First-principles data

Crystal, Space group, Case, Method, Result
MgCdSnSe2S, Cm, -, PET-OMat-S (machine-learned potential), "G_Hill 25.65 GPa; Hill-averaged Young's modulus 66.88 GPa; highest zone-center phonon frequency of the computed cell 249.2 cm^-1; energy of mixing ΔE_mix (reference states: MgCdSnS3 and MgCdSnSe3, both in space group P3m1) 4.731 meV atom⁻¹; Poisson's ratio (Hill) 0.304; longitudinal sound velocity vl (polycrystalline) 4.144 km s⁻¹"
RuLiZn2, Fm-3m, -, PBEsol+DMFT, largest long-lived d-shell local moment in the paramagnetic state 0.116 μB; maximum instantaneous local moment of a d shell 1.300 μB; mass enhancement factor 1.178
Mg2Cd2ZnTe5, R3m, +3.38% shear strain between [0001] and [1-100], HSE12, "calculated direct gap Eg,dir 2.302 eV"
WRu3Si4, R3, +2.25% shear strain between [11-20] and [1-100], optB88-vdW, density of electronic states g(E) within roughly 0.2 eV on either side of the Fermi level 0.582 states/eV per atom
BaIrGa2, R-3m, -, HSE12s, calculated energy band gap 0.00 eV
MgGa2HfO6, R3, -, MACE-MPA-0 (machine-learned potential), mean atomic volume 10.8 A^3/atom
La2Ag2O5, C2/m, at 4 GPa, r2SCAN meta-GGA, a-axis lattice constant 12.84 Å; lattice parameter b 4.211 Å; length of lattice vector c 5.175 Å; density 7.235 g/cm3; nearest-neighbor distance averaged over all atoms 2.145 Å; shortest Ag–neighbor distance in the first coordination shell 2.071 Å
3R-tantalum(IV) selenide, -, -, HSE06+D3(BJ), lowest zone-centre optic mode frequency (negative when imaginary) 150.9 cm^-1
GaBNP, Pmc21, -3.6% uniaxial strain along [100], evGW0@r2SCAN, calculated energy band gap 1.29 eV
Sc2TiZn, P4/mmm, -, PBEsol+DMFT, largest long-lived d-shell local moment in the paramagnetic state 0.319 μB; maximum instantaneous local moment of a d shell 1.718 μB; mass enhancement factor 1.136
ordered Si0.5Ge0.5, P-3m1, +0.75% biaxial strain in the (0001) plane, PET-OMat-S (machine-learned potential), mean atomic volume 22.2 A^3/atom
hafnium trisulphide (HfS3), P2_1/m, +4.5% uniaxial strain along [010], HSE06+D3, largest Hf–ligand distance in the first coordination shell 2.685 Å; average transverse strain -1.077 %
vanadium disilicide (VSi2), Cmcm, on the lattice of TiSi2, r2SCAN meta-GGA, density of electronic states g(E) within roughly 0.2 eV on either side of the Fermi level 0.486 states/eV per atom
HfMo4Se9Te, P3m1, -, BEEF-vdW, density of electronic states g(E) within roughly 0.4 eV on either side of the Fermi level 0.642 states/eV per atom
PbCdSnS3, P3m1, "+1.5% biaxial strain in the (0001) plane, other dimensions held", GGA-PBEsol, energy relative to the unstrained structure 4.780 meV atom⁻¹; average in-plane stress (tensile positive) 2.151 GPa
TaAu, P4/nmm, -, HSE06 hybrid DFT, mean atomic volume 17.6 A^3/atom